compound  symmetry  functional  result
Ga2Mg3Sr2  C2/m, No. 12  r²SCAN  product of resistivity and electron mean free path along the least favourable axis 31.1 ×10⁻¹⁶ Ω m²
Bi2Pd8S  Immm, No. 71  r²SCAN  average QTAIM atomic volume of Pd 17.0 Å3; average QTAIM atomic volume of Bi 19.4 Å3; average QTAIM atomic volume of S 13.7 Å3